Simulation summary

crystal, symmetry, method, computed energy gap [eV]
Sr2Rh4InGe3, P-4m2, r²SCAN, 0.0
Ti₄NbC₃N₂, "R3̄m, #166", r²SCAN, 0.0
ScFeRh₂Sb₂, "Pmn2₁, #31", HSE06, 0.0
Sc₃PtAl₃Sn₂, "P6̄2m, #189", r²SCAN, 0.0
Hf₃Ni₇As₄, "C2/m, #12", HSE06, 0.0
PoCl, "C2/m, #12", HSE06, 1.0
K₂NpF₆, "Immm, #71", HSE06, 4.0
KCuPd₂F₈, "P1̄, #2", HSE06, 1.9